With DFT-r2SCAN, we obtain for FeH₃ in Pm-3m, cubic a largest atomic moment of 2.05 μB, a magnetisation of 0.00 T, a size of the spin polarisation at Fermi level of 0.0 % and a lead of parallel spins over the best other order of -145 meV per magnetic atom. Calculations on Fe2Ni2PdPt3 in Pmmm with DFT-r2SCAN yield a largest atomic moment of 3.48 μB, a magnetisation of 1.10 T, a size of the spin polarisation at Fermi level of 57 % and a lead of parallel spins over the best other order of 37 meV per magnetic atom. With DFT-PBE, we obtain for RbEuF₃ in Pnma, orthorhombic a largest atomic moment of 6.68 μB, a magnetisation of 0.77 T, a size of the spin polarisation at Fermi level of 91 % and a lead of parallel spins over the best other order of 1 meV per magnetic atom. With DFT-r2SCAN, we obtain for CuPt11O16 in I-42m (remark: the magnetic order is undecided) a largest atomic moment of 0.08 μB, a magnetisation of 0.01 T, a size of the spin polarisation at Fermi level of 5 % and a lead of parallel spins over the best other order of 0.0 meV per magnetic atom.